Relaxed structures from a DFT study of interstitial O near the interface of amorphous ZrO2 on amorphous Al2O3

They can include metastable forms and reference structures, such as a clean host or a free molecule. Learned potentials proposed many of the starting structures, and made any amorphous part.

A periodic cell (Al52O159Zr40, charge +2), relaxed in r2SCAN:
251
Lattice="11 0 0 0 11 0 0 0 23.5601" pbc="T T T"
O 0.661 4.509 0.149
Al 3.247 7.134 0.102
Zr 10.981 6.557 0.17
Zr 4.585 2.255 0.421
Zr 1.07 9.466 0.376
O 9.564 3.096 0.532
O 2.28 0.145 0.579
O 3.694 5.411 0.568
O 7.008 7.219 0.557
Zr 8.089 1.781 0.813
O 10.038 8.283 1.049
Zr 7.986 8.892 1.057
Zr 4.443 9.984 1.057
O 1.59 7.56 1.313
O 4.329 7.772 1.444
O 8.548 10.916 1.425
O 7.412 4.964 1.599
O 0.81 1.927 1.666
O 6.27 9.801 1.78
Zr 5.344 5.796 1.866
O 4.31 1.066 1.993
O 4.979 3.662 2.008
Zr 10.974 3.784 2.147
O 10.184 5.851 2.126
O 0.718 9.835 2.388
O 6.953 1.605 2.606
Zr 2.065 0.59 2.756
O 3.307 9.86 2.755
Zr 10.645 8.054 3.03
O 1.609 4.282 3.061
O 8.476 8.922 3.123
Zr 2.981 7.923 3.305
Zr 8.289 5.332 3.387
O 3.941 6.135 3.394
O 6.637 6.684 3.398
Zr 7.422 10.763 3.435
Zr 5.194 2.374 3.573
O 9.483 3.584 3.576
O 1.25 7.059 3.93
O 3.337 1.538 4.138
O 9.076 0.714 4.198
O 6.941 3.896 4.212
O 9.399 6.957 4.399
O 0.988 0.775 4.468
O 6.054 9.559 4.474
Zr 2.658 4.963 4.567
O 4.402 3.879 4.7
Zr 7.461 7.931 4.878
O 10.919 8.958 4.943
Zr 8.37 2.483 5.017
O 6.512 1.421 5.19
O 3.458 8.338 5.264
Zr 10.435 10.82 5.486
O 1.834 3.382 5.67
O 7.546 5.951 5.696
O 8.497 9.653 5.673
Zr 5.839 4.729 5.948
Zr 2.397 1.421 5.953
Zr 10.902 7.123 6.018
O 1.589 5.898 6.115
Zr 4.827 9.497 6.166
O 10.054 1.962 6.281
O 10.18 5.132 6.275
O 4.196 0.47 6.422
O 4.165 5.871 6.447
O 7.655 3.437 6.716
O 6.531 8.32 6.686
O 1.409 10.813 6.714
O 4.898 3.28 7.21
Zr 0.722 4.111 7.192
O 1.085 8.104 7.406
Zr 5.891 1.494 7.452
Zr 8.48 5.208 7.522
Zr 2.909 6.967 7.528
Zr 7.903 9.666 7.596
O 10.048 10.435 7.551
O 7.896 0.788 7.732
O 9.377 7.275 7.663
O 5.919 10.384 7.948
O 1.532 2.267 7.952
O 6.421 5.396 7.953
O 3.776 8.788 7.965
Zr 9.691 1.554 8.266
O 10.011 3.72 8.443
Zr 0.935 9.918 8.372
O 1.441 5.551 8.486
Zr 5.108 4.329 9.004
O 4.304 1.153 9.107
O 6.357 2.625 9.208
O 3.906 6.267 9.458
O 8.616 9.255 9.521
Zr 4.439 10.062 9.524
O 0.052 0.588 9.58
O 3.216 3.744 9.619
O 8.58 5.554 9.59
O 2.368 10.618 9.655
Zr 2.317 1.808 9.81
Zr 9.498 7.319 9.869
O 1.659 7.711 10.133
O 0.377 8.436 10.124
O 9.065 2.097 10.156
O 5.938 8.498 10.181
Zr 2.068 5.332 10.356
O 0.951 3.625 10.627
Zr 9.608 3.995 10.629
O 5.894 10.917 10.847
Zr 5.614 1.901 10.955
O 5.493 4.148 11.064
O 10.728 5.942 11.065
Zr 4.75 7.243 11.196
O 3.628 8.995 11.211
Zr 7.448 9.615 11.203
Zr 10.274 0.87 11.496
O 3.711 1.804 11.501
O 8.632 7.794 11.592
O 1.35 1.413 11.802
O 8.32 0.329 11.938
Zr 1.662 8.931 11.923
O 3.08 6.147 12.012
O 8.257 4.347 12.12
O 6.404 6.477 12.171
O 10.273 2.784 12.299
Al 6.557 4.707 12.293
O 0.038 10.083 12.336
Al 0.983 3.184 12.386
O 6.502 2.137 12.831
Al 2.799 1.275 12.94
Al 10.78 6.193 12.851
Al 7.726 7.289 13.113
O 1.029 7.435 13.138
O 0.876 4.824 13.208
O 7.217 9.054 13.159
O 4.683 7.962 13.289
Al 8.139 1.349 13.474
O 2.171 10.502 13.488
O 2.249 2.879 13.63
O 9.168 6.184 13.663
Al 2.649 6.394 13.749
O 4.299 0.679 13.789
O 9.87 0.769 13.841
O 3.323 8.236 13.831
O 6.606 4.558 14.066
Al 0.332 10.707 14.135
Al 8.396 4.517 14.205
Al 5.676 1.591 14.321
O 8.641 2.792 14.464
O 4.326 5.78 14.529
Al 3.693 10.131 14.488
O 7.035 0.475 14.653
Al 6.889 9.708 14.771
Al 1.533 4.05 14.913
O 6.898 7.212 14.857
Al 5.082 7.428 15.034
Al 10.216 2.115 15.115
O 0.857 1.186 15.16
O 5.198 9.401 15.234
Al 5.346 4.561 15.3
O 1.946 5.8 15.296
O 10.812 9.623 15.408
O 10.819 3.832 15.471
O 5.202 2.757 15.575
O 8.189 9.184 15.85
O 8.427 5.167 15.979
O 3.153 10.856 16.006
Al 8.202 7.327 16.117
O 2.387 3.186 16.236
Al 2.181 1.351 16.294
O 9.963 7.076 16.381
O 9.606 1.21 16.509
Al 10.213 5.177 16.627
Al 9.272 10.415 16.588
O 4.383 7.298 16.669
Al 0.038 8.449 16.704
O 5.801 4.857 17.043
Al 2.223 6.236 17.022
Al 5.484 2.404 17.373
O 1.622 7.918 17.352
Al 4.239 10.396 17.37
O 7.223 2.845 17.535
Al 7.598 4.654 17.504
O 0.677 5.503 17.555
O 5.319 0.726 17.652
O 7.314 7.135 17.651
Al 8.487 1.659 17.767
O 10.319 9.685 17.829
O 7.982 10.982 17.819
Al 5.564 7.602 17.925
O 2.473 1.532 17.997
Al 2.515 3.387 18.027
O 9.544 4.367 18.127
O 3.159 5.192 18.109
O 5.445 9.32 18.149
O 2.851 10.085 18.456
O 4.365 3.167 18.609
Al 4.874 4.978 18.655
Al 2.051 8.639 18.925
Al 6.773 10.279 18.859
O 1.113 3.546 19.148
Al 0.091 5.043 19.232
O 7.542 5.105 19.243
O 9.086 2.051 19.344
O 5.27 6.602 19.326
Al 10.622 10.376 19.443
Al 2.584 0.514 19.537
Al 7.923 6.962 19.45
O 9.656 6.858 19.66
O 7.545 8.855 19.654
O 0.765 0.65 19.772
Al 8.749 3.835 19.785
O 0.605 8.982 19.872
O 1.056 6.245 20.183
O 2.995 7.915 20.184
O 6.627 0.42 20.291
Al 0.894 2.331 20.416
O 2.656 2.018 20.526
O 5.267 4.453 20.469
Al 3.899 3.223 20.622
Al 10.92 7.544 20.619
O 9.366 10.762 20.582
Al 8.193 1.266 20.725
O 10.201 4.225 20.746
O 3.676 10.637 20.791
Al 2.624 6.313 21.027
O 7.764 3.036 21.056
Al 5.654 6.097 21.189
O 7.202 6.971 21.177
O 2.905 4.536 21.368
Al 7.177 8.717 21.373
Al 3.903 8.871 21.409
Al 5.213 0.283 21.465
O 4.995 2.233 21.621
O 5.593 9.369 21.717
Al 6.316 3.469 21.857
O 4.263 6.958 21.954
O 0.362 2.408 22.124
O 10.997 8.065 22.317
Al 9.457 10.61 22.334
O 8.399 1.002 22.498
Al 10.274 3.852 22.563
O 6.314 5.077 22.608
O 8.323 9.276 22.598
O 1.894 6.363 22.688
O 9.35 5.501 22.947
Al 2.429 4.55 23.139
O 3.053 8.921 23.067
O 0.001 10.95 23.074
O 5.062 0.353 23.244
Al 1.212 1.526 23.491
O 6.535 2.708 23.516
O 2.698 2.776 23.453
Al 7.687 5.699 23.525

A periodic cell (Al52O159Zr40, charge +2), relaxed in r2SCAN:
251
Lattice="11 0 0 0 11 0 0 0 23.5601" pbc="T T T"
O 0.726 4.506 0.102
Zr 0.037 6.536 0.165
Zr 1.13 9.461 0.281
Zr 4.607 2.24 0.415
O 2.329 0.133 0.519
O 9.62 3.086 0.502
O 3.867 5.346 0.474
O 6.973 7.163 0.566
Zr 8.107 1.809 0.78
O 9.894 8.168 0.986
Zr 7.939 8.86 0.981
Zr 4.419 9.992 1.024
O 1.383 7.637 1.448
O 4.312 7.724 1.426
O 8.52 10.919 1.394
O 0.851 1.904 1.632
O 7.464 4.911 1.568
O 6.238 9.768 1.749
Zr 5.411 5.727 1.889
O 4.318 1.019 1.994
O 5.006 3.62 2.053
Zr 0.012 3.765 2.131
O 10.205 5.739 2.082
O 0.599 9.949 2.255
O 6.966 1.611 2.591
Zr 2.029 0.571 2.747
O 3.22 9.797 2.705
Zr 10.645 8.183 2.906
O 1.674 4.262 3.013
O 8.49 8.939 3.081
Zr 2.97 7.839 3.23
Zr 8.382 5.318 3.33
Zr 7.448 10.755 3.334
O 3.949 6.067 3.36
O 6.701 6.629 3.396
Zr 5.188 2.295 3.59
O 9.565 3.555 3.615
O 1.193 7.057 3.927
O 3.259 1.6 4.101
O 7.046 3.929 4.237
O 9.019 0.657 4.314
O 9.453 6.958 4.329
O 0.993 0.699 4.517
Zr 2.758 4.804 4.548
O 6.128 9.585 4.458
O 4.5 3.818 4.74
O 10.984 9.047 4.827
Zr 7.515 7.914 4.871
Zr 8.39 2.499 5.069
O 6.485 1.519 5.234
O 3.445 8.247 5.194
Zr 10.414 10.803 5.574
O 1.778 3.325 5.66
Zr 0.125 7.14 5.738
O 7.587 6.007 5.797
O 8.603 9.47 5.798
Zr 2.378 1.363 5.986
Zr 5.959 4.685 5.981
O 1.704 5.816 6.053
Zr 4.829 9.408 6.087
O 4.224 0.369 6.197
O 10.082 1.98 6.35
O 4.274 5.839 6.4
O 10.234 5.411 6.49
O 6.478 8.262 6.632
O 7.786 3.517 6.755
O 1.387 10.812 6.851
O 4.946 3.209 7.206
Zr 0.714 4.123 7.205
O 1.041 8.031 7.349
Zr 5.821 1.333 7.378
Zr 2.966 6.863 7.441
O 10.005 10.435 7.641
O 7.846 0.736 7.682
Zr 8.492 5.338 7.651
Zr 7.894 9.486 7.686
O 3.711 8.707 7.934
O 5.852 10.28 7.907
O 1.554 2.342 7.959
O 8.936 7.521 8.017
O 6.432 5.305 8.059
Zr 9.576 1.589 8.311
Zr 0.776 9.794 8.444
O 10.03 3.754 8.493
O 1.568 5.526 8.514
O 3.922 0.916 8.74
Zr 5.17 4.12 9.023
O 6.197 2.34 9.239
O 3.956 6.13 9.373
Zr 4.327 10.008 9.44
O 0.028 0.735 9.638
O 3.277 3.596 9.742
O 8.619 5.579 9.718
O 8.62 9.513 9.714
Zr 2.241 1.673 9.755
O 2.195 10.439 9.874
Zr 9.454 7.475 10.029
O 0.339 8.461 10.105
O 5.937 8.466 10.118
O 8.961 2.196 10.216
Zr 2.185 5.136 10.37
O 5.798 10.897 10.636
O 0.929 3.571 10.653
Zr 9.649 4.072 10.689
Zr 4.737 7.131 10.977
O 5.679 4.042 11.082
O 10.778 5.982 11.072
O 3.522 8.733 11.1
Zr 5.798 1.823 11.166
Zr 7.312 9.685 11.233
O 3.827 1.551 11.34
Zr 10.119 0.925 11.568
O 8.371 7.826 11.665
Zr 1.515 9.068 11.679
O 1.434 1.409 11.929
O 8.074 0.507 11.994
O 3.179 6.055 11.976
O 8.323 4.502 12.29
O 6.177 6.478 12.275
O 10.925 10.153 12.327
O 10.296 2.783 12.37
Al 1.031 3.103 12.423
Al 6.578 4.735 12.393
Al 2.99 0.862 12.751
Al 0.063 6.22 12.788
O 1.236 7.501 12.953
O 6.388 2.203 13.07
O 0.946 4.772 13.165
Al 7.359 7.473 13.182
O 6.85 9.189 13.184
O 2.164 10.326 13.402
O 4.538 0.172 13.495
O 2.44 3.251 13.647
Al 8.01 1.322 13.678
Al 2.828 6.555 13.729
O 9.759 0.725 13.871
O 9.701 5.964 13.926
O 3.167 2.071 14.085
O 3.653 8.127 14.058
Al 0.31 10.727 14.119
O 6.659 4.626 14.158
O 8.866 7.125 14.16
Al 8.451 4.473 14.272
Al 5.44 1.444 14.395
Al 3.682 9.903 14.449
O 8.622 2.766 14.552
O 4.351 5.749 14.587
O 6.91 0.455 14.814
O 6.62 7.416 14.945
Al 6.766 9.67 14.919
O 0.866 1.299 14.974
Al 1.479 4.303 14.961
Al 10.239 2.144 15.108
O 1.938 6.016 15.242
Al 4.851 7.432 15.215
Al 5.36 4.511 15.343
O 10.784 3.909 15.449
O 10.852 9.657 15.421
O 5.119 9.434 15.578
O 5.207 2.699 15.669
O 8.198 9.214 15.842
O 3.254 10.991 15.822
Al 2.341 1.538 15.988
O 8.425 5.228 15.988
Al 8.223 7.334 16.013
O 2.362 3.388 16.183
O 9.692 1.236 16.521
O 9.959 7.113 16.524
Al 10.23 5.268 16.649
Al 9.284 10.443 16.586
Al 0.044 8.475 16.732
O 4.205 7.235 16.849
Al 2.334 6.323 17.029
O 5.809 4.896 17.054
Al 4.333 10.329 17.176
Al 5.544 2.345 17.432
O 1.615 7.955 17.378
Al 7.597 4.747 17.526
O 0.757 5.518 17.52
O 7.264 2.897 17.58
O 7.321 7.12 17.61
O 5.395 0.652 17.719
O 8.008 0.054 17.796
O 2.522 1.597 17.777
Al 8.557 1.718 17.756
O 10.313 9.706 17.835
Al 2.499 3.421 17.971
Al 5.572 7.581 17.956
O 9.584 4.436 18.136
O 3.163 5.184 18.165
O 5.44 9.282 18.187
O 2.915 10.116 18.299
O 4.407 3.151 18.597
Al 4.878 4.959 18.645
Al 6.725 10.368 18.777
Al 2.112 8.713 18.89
O 1.113 3.548 19.116
Al 0.142 5.064 19.208
Al 2.645 0.571 19.32
O 9.163 2.088 19.338
O 7.592 5.167 19.276
O 5.296 6.571 19.333
Al 7.999 7.049 19.4
Al 10.662 10.403 19.415
O 0.827 0.672 19.639
O 7.586 8.938 19.573
O 9.716 6.944 19.66
Al 8.788 3.873 19.779
O 0.678 9.038 19.876
O 1.085 6.248 20.22
O 3.03 7.933 20.151
O 6.663 0.454 20.281
O 2.701 2.022 20.398
Al 0.932 2.311 20.354
O 5.309 4.43 20.448
Al 3.931 3.224 20.569
Al 10.993 7.593 20.612
O 9.431 10.801 20.581
Al 8.238 1.286 20.691
O 10.232 4.263 20.742
O 3.707 10.663 20.689
O 7.793 3.038 21.028
Al 2.679 6.315 20.989
Al 5.778 6.088 21.098
O 7.261 7.056 21.124
O 2.936 4.537 21.34
Al 7.206 8.799 21.277
Al 3.945 8.931 21.318
Al 5.224 0.317 21.42
O 5 2.239 21.614
O 5.62 9.408 21.677
Al 6.337 3.468 21.814
O 4.373 6.946 21.866
O 0.413 2.395 22.072
O 0.112 8.094 22.332
Al 9.479 10.635 22.325
O 8.427 1.029 22.484
Al 10.331 3.854 22.525
O 6.434 5.085 22.515
O 8.326 9.309 22.56
O 2.025 6.396 22.737
O 9.405 5.512 22.94
O 3.14 8.893 23.026
Al 2.497 4.545 23.107
O 0.031 10.955 23.055
O 5.065 0.355 23.218
Al 1.25 1.518 23.45
O 2.734 2.768 23.431
O 6.541 2.727 23.499
Al 7.74 5.686 23.505
Al 3.539 7.079 23.484

A periodic cell (Al52O159Zr40, charge +1, net moment 1 μB), relaxed in r2SCAN:
251
Lattice="11 0 0 0 11 0 0 0 23.5601" pbc="T T T"
O 0.722 4.506 0.103
Zr 0.034 6.535 0.179
Zr 1.131 9.466 0.288
Zr 4.62 2.231 0.42
O 2.33 0.137 0.501
O 9.609 3.086 0.508
O 3.861 5.354 0.49
O 6.967 7.172 0.53
Zr 8.108 1.792 0.783
O 9.889 8.159 0.998
Zr 7.936 8.859 1.01
Zr 4.426 9.989 1.036
O 1.382 7.639 1.442
O 4.324 7.73 1.437
O 8.523 10.909 1.376
O 0.849 1.911 1.623
O 7.465 4.93 1.574
O 6.237 9.768 1.772
Zr 5.419 5.729 1.895
O 4.314 1.014 1.987
O 5.009 3.616 2.037
Zr 0.006 3.769 2.139
O 10.208 5.743 2.083
O 0.595 9.956 2.242
O 6.95 1.599 2.565
Zr 2.029 0.581 2.742
O 3.206 9.803 2.689
Zr 10.656 8.178 2.914
O 1.677 4.281 2.988
O 8.486 8.956 3.085
Zr 2.991 7.853 3.255
Zr 8.376 5.337 3.357
O 3.965 6.075 3.369
O 6.702 6.666 3.367
Zr 7.436 10.765 3.372
Zr 5.189 2.3 3.594
O 9.56 3.576 3.62
O 1.215 7.059 3.927
O 3.273 1.583 4.098
O 7.024 3.929 4.21
O 9.035 0.687 4.266
O 9.466 6.979 4.318
O 0.98 0.721 4.479
Zr 2.748 4.822 4.543
O 6.102 9.599 4.468
O 4.483 3.822 4.731
O 10.992 9.049 4.825
Zr 7.514 7.934 4.868
Zr 8.384 2.505 5.057
O 6.487 1.501 5.192
O 3.453 8.3 5.185
O 1.754 3.333 5.611
Zr 10.409 10.816 5.552
O 7.611 6.001 5.719
O 8.575 9.523 5.743
Zr 0.152 7.149 5.754
Zr 2.359 1.373 5.977
Zr 5.951 4.712 5.962
O 1.728 5.828 6.059
Zr 4.826 9.434 6.127
O 4.203 0.399 6.251
O 10.085 1.984 6.316
O 4.284 5.88 6.385
O 10.254 5.419 6.454
O 6.485 8.272 6.629
O 7.789 3.521 6.727
O 1.352 10.825 6.801
O 4.952 3.252 7.194
Zr 0.729 4.123 7.189
Zr 5.82 1.381 7.415
O 1.075 8.024 7.358
Zr 2.989 6.862 7.504
O 7.837 0.769 7.644
Zr 8.512 5.355 7.622
O 9.979 10.434 7.602
Zr 7.891 9.517 7.664
O 1.598 2.348 7.916
O 5.863 10.316 7.91
O 6.463 5.334 7.982
O 8.956 7.53 7.969
O 3.741 8.711 7.976
Zr 9.565 1.607 8.281
Zr 0.759 9.801 8.436
O 10.029 3.771 8.451
O 1.617 5.472 8.489
O 3.979 0.991 8.816
Zr 5.174 4.207 9.005
O 6.206 2.406 9.24
O 4.087 6.086 9.346
O 0.035 0.735 9.544
Zr 4.347 10.082 9.485
O 8.599 5.587 9.676
O 8.555 9.523 9.664
Zr 2.238 1.709 9.756
O 3.302 3.596 9.752
O 2.206 10.411 9.814
Zr 9.423 7.505 10.022
O 5.886 8.526 10.083
O 0.187 8.613 10.075
O 8.982 2.196 10.176
Zr 2.187 5.191 10.382
O 0.887 3.63 10.6
O 2.268 7.273 10.611
O 5.832 0.006 10.65
Zr 9.632 4.084 10.664
Zr 4.574 7.311 10.967
Zr 5.635 1.93 11.148
O 5.643 4.09 11.081
O 10.691 6.034 11.098
Zr 7.293 9.729 11.213
O 3.711 1.582 11.429
O 3.74 9.13 11.374
Zr 10.184 0.891 11.501
Zr 1.603 9.046 11.633
O 8.325 7.87 11.653
O 1.306 1.396 11.777
O 8.195 0.426 11.983
O 3.285 6.017 12.142
O 8.281 4.558 12.247
O 6.085 6.583 12.223
O 10.252 2.802 12.33
Al 6.547 4.868 12.324
O 10.938 10.104 12.303
Al 0.986 3.133 12.363
Al 0.078 6.241 12.796
Al 2.774 1.19 12.914
O 6.452 2.14 12.989
O 0.996 4.788 13.114
O 1.223 7.529 13.081
Al 7.303 7.522 13.145
O 6.794 9.241 13.172
O 2.117 10.45 13.405
Al 8.082 1.306 13.591
O 2.298 2.834 13.57
O 4.264 0.611 13.811
Al 2.756 6.625 13.827
O 9.82 0.742 13.851
O 9.698 5.942 13.919
O 6.626 4.67 14.088
O 8.775 7.04 14.14
Al 0.306 10.667 14.087
Al 8.419 4.47 14.192
O 3.543 8.222 14.159
Al 5.598 1.53 14.437
O 8.623 2.768 14.507
Al 3.571 10.035 14.479
O 4.353 5.859 14.619
O 6.988 0.463 14.781
Al 1.587 4.083 14.841
O 6.592 7.493 14.944
Al 6.77 9.681 14.915
O 0.852 1.192 15.071
Al 10.242 2.12 15.085
Al 4.819 7.555 15.23
Al 5.374 4.614 15.321
O 1.954 5.845 15.267
O 10.857 3.839 15.415
O 10.805 9.627 15.414
O 5.095 9.551 15.535
O 5.198 2.81 15.594
O 8.197 9.205 15.839
O 8.419 5.179 15.951
Al 8.22 7.324 15.99
O 3.03 10.842 15.972
Al 2.153 1.357 16.245
O 2.393 3.2 16.186
O 9.654 1.228 16.501
O 9.959 7.076 16.49
Al 10.245 5.201 16.588
Al 9.299 10.428 16.555
Al 0.028 8.451 16.721
O 4.237 7.309 16.874
Al 2.266 6.264 17.015
O 5.815 4.903 17.058
Al 4.312 10.318 17.195
Al 5.494 2.4 17.369
O 1.604 7.923 17.363
O 5.296 0.721 17.549
Al 7.618 4.706 17.5
O 0.719 5.486 17.54
O 7.231 2.874 17.552
O 7.343 7.115 17.608
Al 8.513 1.688 17.733
O 7.996 0.016 17.785
O 10.322 9.707 17.83
O 2.429 1.555 17.953
Al 2.492 3.398 17.984
Al 5.603 7.594 17.965
O 9.559 4.379 18.092
O 3.159 5.174 18.117
O 5.496 9.313 18.184
O 2.946 10.08 18.406
O 4.368 3.153 18.591
Al 4.87 4.967 18.637
Al 6.827 10.273 18.83
Al 2.11 8.664 18.889
O 1.117 3.553 19.147
Al 0.105 5.065 19.219
O 9.139 2.047 19.313
O 7.592 5.13 19.254
O 5.304 6.574 19.338
Al 8.018 6.978 19.396
Al 10.656 10.375 19.43
Al 2.636 0.514 19.456
O 9.744 6.849 19.644
O 7.647 8.866 19.607
O 0.814 0.629 19.755
Al 8.778 3.829 19.754
O 0.659 8.988 19.858
O 1.09 6.218 20.234
O 3.022 7.909 20.173
O 6.664 0.418 20.256
Al 0.933 2.308 20.381
O 5.304 4.42 20.436
O 2.692 2.004 20.487
Al 3.928 3.21 20.583
Al 10.99 7.553 20.618
O 9.405 10.765 20.578
Al 8.233 1.262 20.684
O 10.206 4.231 20.734
O 3.706 10.644 20.767
O 7.778 3.01 21.003
Al 2.674 6.303 21.015
Al 5.77 6.067 21.107
O 7.282 6.994 21.127
Al 7.23 8.73 21.312
Al 3.955 8.897 21.341
Al 5.249 0.289 21.434
O 2.95 4.532 21.359
O 5.017 2.215 21.601
O 5.644 9.373 21.652
Al 6.342 3.448 21.813
O 4.381 6.94 21.884
O 0.404 2.403 22.091
O 0.094 8.075 22.327
Al 9.47 10.619 22.33
O 8.42 1.016 22.472
Al 10.32 3.854 22.533
O 6.424 5.061 22.52
O 8.333 9.284 22.575
O 2.026 6.396 22.749
O 9.4 5.505 22.934
O 3.15 8.883 23.038
O 0.027 10.944 23.043
Al 2.498 4.543 23.128
O 5.107 0.337 23.226
Al 1.258 1.524 23.45
O 2.745 2.769 23.441
O 6.55 2.716 23.492
Al 7.735 5.683 23.503
Al 3.535 7.079 23.508
